Calculated properties

NH4At (space group Imm2) by N12 => theoretical VBM–CBM gap 3.1 eV
HfP2 (space group P4/nmm) by r²SCAN => ΔHf -1.0 eV/atom
In4Al2AsPSb4 (space group C2), under 2 GPa pressure by HSE06 => first-shell In bond distance (max.) 2.766 Å, volumetric strain -3.387 %
Ti5S4 (space group I4/m) by HSE06 => mean density of states in a window of roughly ±0.4 eV centred on EF 0.533 states/eV per atom